Computed values

* interstitial C at the Σ5 (310)[001] symmetric tilt grain boundary in fcc Cu, boundary decorated with one C atom per 0.20 nm², elongated along its normal at 0 K with the cross-section held fixed, bicrystal cell of 40 sites, smallest width 3.6 Å, interboundary distance 12 Å: r²SCAN (remark: not checked against measurements; usually a few % past an instability) ideal tensile strength σ$_{max}$ (peak normal stress) 15.6 GPa